{"formula": "CdGe₂Sn₃Se₆", "sg": "C2/m", "xc": "hybrid DFT (HSE06)", "remark": "doubtful: it includes the strain energy of another functional's geometry", "mixing energy relative to CdSnSe₂ and GeSnSe₂ in the P4/mmm structure [meV/atom]": 2.616}